Compound & System & Method & Remark & Result \\
\hline
Al(CH3)3 adsorbed on Mo(110) already carrying 6.2 O adatoms per square nanometre & in-plane cell area 1.12 nm² & rev-vdW-DF2 & this method missed its lab check on clean surfaces; an adsorbed state may be short-lived & E_ads (negative if bound) -1.37 eV; change in adsorbate binding energy from the clean surface (positive = weakened, negative = strengthened) 0.49 eV \\
GaMe3 adsorbed on bare tetragonal SrTiO3(001), SrO-ended & molecular adsorption, coverage 0.83 nm⁻² & RPBE-D3//r²SCAN+rVV10 & not checked against measurements; the real surface's reconstruction is left out & adsorption energy E_ads (negative = exothermic) -2.09 eV \\
CoCp2 adsorbed on GaN(0001), with NH2 on three in four of the top Ga atoms and NH3 on the rest & coverage 0.95 per nm², intact & RPBE-D3//r²SCAN+rVV10 & not checked against measurements; the slab has an unscreened polarization field & adsorption energy E_ads (negative = exothermic) -0.42 eV \\
NH2 adsorbed on a bare IrO2(110) slab & molecular adsorption, coverage 0.83 nm⁻² & r²SCAN+rVV10 & this method missed its lab check; the thin slab distorts & adsorption energy E_ads (negative = exothermic) -3.26 eV \\